DFT results

* amorphous SiO<sub>2</sub> surface bearing 4.1 OH groups per nm², reaction EtSH → SEt* + H* (by S-H scission, opening one of the surface's Si-O bonds; EtSH = ethanethiol), supercell area 1.45 nm², p<sub>gas</sub> = 10 Pa: transition-state theory on HSE06-D3(BJ)//r2SCAN+rVV10 (remark: r2SCAN+rVV10 missed its lab check on sticking probabilities; a lower path may exist; one patch of a glass that a learned potential made; the product can fall back, so it assumes a further step that takes 1 s; the slab has a lower form; with estimated vibrations) log10 of net reaction events per site per second at 150 °C, disregarding competing reactions -14.0, log10 of net reaction events per site per second at 250 °C, disregarding competing reactions -14.0, log10 of net reaction events per site per second at 350 °C, disregarding competing reactions -13.9, log10 of net reaction events per site per second at 450 °C, disregarding competing reactions -13.9